{"compound": "amorphous InGaZnO4", "system": "O atom (bonded to 2 In and 1 Ga; 3.94 Å from the defect) at an O vacancy (charge 0; the missing O was bonded to 2 In and 1 Zn; nearest metals In at 1.8 Å, In at 1.8 Å, Zn at 2.9 Å, Zn at 3.4 Å and Ga at 3.6 Å)", "method": "HSE06 on r2SCAN geometries", "remark": "such values missed their lab check; a learned potential made the glass", "¹⁷O quadrupolar coupling constant C_Q [MHz]": 5.52}